Calculated properties

Formula, Symmetry, Method, Result, measured
hexagonal indium(III) nitride, P6_3/mmc, GFN1-xTB (tight binding), arithmetic mean of the Voigt and Reuss shear moduli 26.35 GPa; Hill Young's modulus EH 72.88 GPa; energy difference ΔE with respect to the wurtzite phase 363.6 meV atom⁻¹; Hill-averaged Poisson ratio 0.383, -
cubic zirconium orthosilicate, F-43m, r²SCAN, arithmetic mean of the Voigt and Reuss shear moduli 20.95 GPa; Hill Young's modulus EH 59.11 GPa, "ZrSiO4 (zircon, I41/amd): shear modulus = 109 GPa (single crystal, 298 K, isotropic average, nonmetamict), Young's modulus = 195 GPa (ceramic, 298 K, monolithic, average of four samples, flexure load-deflection)"